DFT results

1. Si2N2O (Cmc21), O on N's site next to a vacancy of Si, charge 0, spin 1/2, about C1 symmetry, nucleus: Si with 1 O at 1.62 Å and 3 N at 1.70 to 1.89 Å, 3.08 Å from the atom with the most spin: PBEsol on HSE06 geometries local spin population from Voronoi analysis 0.020 electrons
2. alpha-quartz SiO2 (P3221), Al on Si's site next to interstitial Cu, charge -1, spin 1/2, about C2 symmetry, nucleus: Si with 4 O at 1.65 to 1.72 Å and 1 Cu at 2.30 Å, 2.3 Å from the atom with the most spin: r2SCAN on HSE06 geometries (remark: this charge is never the stable one) local spin population from Voronoi analysis 0.214 electrons
3. Si, Zn–Cu defect pair (Zn_Si–Cu_i), charge +1, spin 1, about C3v symmetry, nucleus: Cu with 1 Zn at 2.34 Å and 6 Si at 2.55 to 2.58 Å, part of the defect, 2.58 Å from the atom with the most spin: DD-PBE0 on HSE06 geometries (remark: the ground state is unsure; probably depends on the cell's size) local spin population from Voronoi analysis 0.089 electrons
4. 4H-SiC, vacancy–F defect pair (V_Si–F_i), 4H polytype, charge -1, spin 1, on the hexagonal site of Si, about Cs symmetry, nucleus: F with 1 C at 1.43 Å, part of the defect, 2.41 Å from the atom with the most spin: r2SCAN on HSE06 geometries local spin population from Voronoi analysis 0.083 electrons
5. zinc-blende SiGe (F-43m), vacancy of Si next to interstitial H, an ordered alloy, charge -1, spin 1, about C3v symmetry, nucleus: Si with 4 Ge at 2.40 Å, 6.14 Å from the atom with the most spin, mean of 3 alike: PBEsol on HSE06 geometries local spin population from Voronoi analysis 0.012 electrons
6. monoclinic HfO2 (P21/c, #14), Al–vacancy defect pair (Al_Hf–V_O), charge 0, spin 1/2, on the O site with 3 Hf at a mean 2.08 Å, about C1 symmetry, nucleus: Hf with 6 O at 2.03 to 2.25 Å, 3.41 Å from the atom with the most spin: HSE06 local spin population from Voronoi analysis 0.236 electrons, atomic s spin population ρ_s (PAW sphere) 0.004 electrons, p-projected spin magnetization within the atom's PAW sphere 0.006 electrons, atomic d spin population ρ_d (PAW sphere) 0.105 electrons
7. hafnon (HfSiO4), F-on-O substitution (F_O), charge 0, spin 1/2, about Cs symmetry, nucleus: Si with 4 O at 1.64 to 1.66 Å and 1 Si at 2.66 Å, 2.66 Å from the atom with the most spin: r2SCAN on HSE06 geometries (remark: this charge is never the stable one) local spin population from Voronoi analysis 0.095 electrons
8. GaN, B–vacancy defect pair (B_Ga–V_Ga), charge -2, spin 1/2, about C1 symmetry, nucleus: Ga with 4 N at 1.93 to 2.00 Å, 2.0 Å from the atom with the most spin: HSE06 local spin population from Voronoi analysis -0.005 electrons, atomic s spin population ρ_s (PAW sphere) -0.005 electrons, p-projected spin magnetization within the atom's PAW sphere -0.011 electrons, atomic d spin population ρ_d (PAW sphere) 0.008 electrons
9. InGaZnO4 (P2/m), W on In's site next to a vacancy of Ga, Ga and Zn ordered in rows, charge +2, spin 1, on the In site with 6 O at a mean 2.19 Å, about C1 symmetry, nucleus: Zn with 4 O at 1.92 to 2.00 Å, 4.09 Å from the atom with the most spin: HSE06 local spin population from Voronoi analysis 0.017 electrons, atomic s spin population ρ_s (PAW sphere) -0.007 electrons, p-projected spin magnetization within the atom's PAW sphere -0.006 electrons, atomic d spin population ρ_d (PAW sphere) 0.029 electrons
10. Ge, vacancy–O defect pair (V_Ge–O_i), at the measured lattice, charge -1, spin 1/2, about Cs symmetry, nucleus: Ge with 4 Ge at 2.46 to 2.55 Å, 5.55 Å from the atom with the most spin: r2SCAN on HSE06 geometries (remark: probably depends on the cell's size; sensitive to the k-mesh) local spin population from Voronoi analysis 0.058 electrons
11. ZrHfO4 (Pc, #7), Si-on-Hf substitution (Si_Hf), polar orthorhombic phase, Hf and Zr in alternate (001) planes, charge -1, spin 1/2, about C1 symmetry, nucleus: Hf with 7 O at 2.11 to 2.26 Å, 3.28 Å from the atom with the most spin: DD-PBE0 on HSE06 geometries local spin population from Voronoi analysis 0.007 electrons
12. AlN, N vacancy (V_N), charge -2, spin 1/2, about Cs symmetry, nucleus: Al with 3 N at 1.95 to 1.96 Å, 2.69 Å from the atom with the most spin, mean of 2 alike: HSE06 local spin population from Voronoi analysis 0.169 electrons, atomic s spin population ρ_s (PAW sphere) 0.034 electrons, p-projected spin magnetization within the atom's PAW sphere 0.037 electrons, atomic d spin population ρ_d (PAW sphere) 0.006 electrons
13. beta-Si3N4, C interstitial (C_i), charge -1, spin 1/2, about Cs symmetry, nucleus: Si with 5 N at 1.76 to 1.94 Å, 1.9 Å from the atom with the most spin: DD-PBE0 on HSE06 geometries local spin population from Voronoi analysis -0.007 electrons